ScAl5N6 (P31m), neutral O interstitial, 36-atom cell
functional: DFT (LDA)
calculated width of the largest electronic gap close to EF: 3.102 eV
calculated HOMO-LUMO energy gap ΔEHL: 3.102 eV

Mg6Y2Zr (P6/mmm), neutral Zr-on-Y antisite, 27-atom cell, from the pure elements
functional: DFT-PBEsol
formation energy: 0.6 eV

Ca3Zn4 (Immm, #71), (010) surface plane, t_film = 11.1 Å
functional: DFT-PBEsol
work function φ: 3.2 eV

Ru5Si4Ta (P4/mmm, #123), (110) surface plane, t_film = 6.2 Å
functional: hybrid DFT (HSE06)
electronic DOS in a window of about ±0.2 eV centered on the Fermi energy: 0.317 states/eV per atom

BaCuO3Sr (C2/c, #15)
functional: TM
remark: doubtful: it includes the strain energy of another functional's geometry
mixing enthalpy with respect to Immm Ba2CuO3 and Immm Sr2CuO3: 23.52 meV/atom

BaSiTe3 (P-1)
functional: DFT-PBEsol
remark: without LO-TO splitting
top zone-centre optical mode: 377 1/cm

Al3Cu8 (C2/m, #12)
functional: SevenNet-0 (machine-learned potential)
GH: 29.51 GPa
Young's modulus E in the Hill approximation: 82.24 GPa
polycrystalline Poisson's ratio ν (Hill average): 0.393

Ag2FeLa5 (Pbam, #55), (010) surface plane, t_film = 18.3 Å
functional: DFT-PBEsol
average nearest-neighbor distance: 2.789 angstrom
slab thickness between the outermost nuclei: 16.63 angstrom
minimum atomic pair distance r_min: 2.369 angstrom

C54 TiSi2 (Fddd), Er substituting for Ti, 1 in 12
functional: DFT-PBEsol
substitution energy: 2.0 eV

CoRuSi2Ti2 (Pmn21, #31), (010) surface plane, t_film = 12.2 Å
functional: DFT (r2SCAN)
electronic DOS in a window of about ±0.2 eV centered on the Fermi energy: 0.752 states/eV per atom

AgBaS2ScSe (Cmcm, #63)
functional: MACE-MPA-0 (machine-learned potential)
remark: without LO-TO splitting
top zone-centre optical mode: 297 1/cm

AgGa6La (P4/mmm, #123), neutral vacancy on the La sublattice (V_{La}), 32-atom supercell, elemental reference states
functional: r²SCAN-L
remark: doubtful: it includes the strain energy of another functional's geometry
formation energy: 3.5 eV

AgBa5Zn4 (P4/mmm, #123), (110) surface plane, t_film = 5.7 Å
functional: DFT (LDA)
remark: doubtful: it includes the strain energy of another functional's geometry
surface formation energy: 0.7 J/m^2

AlCNSi (P3m1, #156), Sn substituting for Si (Sn_{Si}), substituted fraction x = 1/18
functional: DFT (r2SCAN)
lattice parameter along the a axis: 3.107 angstrom
c-axis lattice parameter: 5.042 angstrom
average nearest-neighbor distance at the 4-coordinate dopant site: 2.072 angstrom
atomic volume change ΔΩ/Ω0: 1.434 %

PSSb2Sc4 (P2/m, #10)
functional: hybrid DFT (HSE06)
electronic DOS in a window of about ±0.4 eV centered on the Fermi energy: 0.274 states/eV per atom

AuPd2Zn6 (P-62m, #189)
functional: TM
calculated energy gap: 0.0 eV

CaPd3V4O12 (Im-3), Ga substituting for V, 1 in 8
functional: DFT (r2SCAN)
substitution energy: 2.2 eV

HgSe3TeZn3 (Pm, #6)
functional: DFT-PBEsol
E_form: -0.5 eV per atom

HgMgSe2 (Pna21, #33), (100) surface plane, t_film = 3.7 Å
functional: hybrid DFT (HSE06)
surface formation energy: 0.2 J/m^2

AlCuPd2 (Pmmm, #47)
functional: DFT (r2SCAN)
bulk modulus B: 174 GPa

AlNi4ZnZr2 (P-3m1, #164), (10-10) surface plane, t_film = 10.5 Å
functional: DFT (r2SCAN)
average nearest-neighbor distance: 2.440 angstrom
slab thickness between the outermost nuclei: 9.135 angstrom
minimum atomic pair distance r_min: 2.369 angstrom

GaIn3S2Se2 (P3m1, #156), neutral vacancy on the In sublattice (V_{In}) (site 2 of 6), 48-atom supercell, elemental reference states
functional: HSE06+D3(BJ)
remark: doubtful: it includes the strain energy of another functional's geometry
formation energy: 2.8 eV

AuCoSn2 (P-3m1, #164), Ru substituting for Co (Ru_{Co}), substituted fraction x = 1/9
functional: PET-OMat-S (machine-learned potential)
substitution energy: 0.2 eV

Al9NbTiW (Cm, #8), Mo substituting for Nb (Mo_{Nb}), substituted fraction x = 1/5
functional: r²SCAN+SOC
remark: doubtful: it includes the strain energy of another functional's geometry
substitution energy: 0.6 eV